With r²SCAN, we obtain for ordered Mg₀.₅Zn₀.₅Ag₃ (space group P6̄m2, no. 187) a product of resistivity and electron mean free path along the least favourable axis of 13.1 ×10⁻¹⁶ Ω m².